According to r2SCAN+rVV10, a single Mo adatom on Cu(100) with Pb in a quarter of its top layer (remark: functionals disagree on its spin; the added element's arrangement is assumed) has an adatom–Cu bond length (shortest) at the lowest-barrier diffusion transition state of 2.48 Å, a zTS − z_top(clean) for the lowest-barrier hop of 1.40 Å, a net atomic charge from Bader analysis at the saddle of the easiest hop of 0.34 e and an abs(ms) of the adatom from Hirshfeld partitioning, saddle point of the lowest-barrier hop of 4.15 Bohr magnetons.